First-principles data

GGA-PBEsol run on Co diffusion along the Σ13 (510)[001] symmetric tilt grain boundary in fcc Cu (remark: the same calculation in r2SCAN missed its lab check) finished: Co_Cu–V_Cu pair migration barrier along [001] = 0.91 eV, Co_Cu–V_Cu pair migration barrier along [1-50] = 1.45 eV, Em^[001] (Co interstitial/interstitialcy) = 0.31 eV, Em^[1-50] (Co interstitial/interstitialcy) = 1.81 eV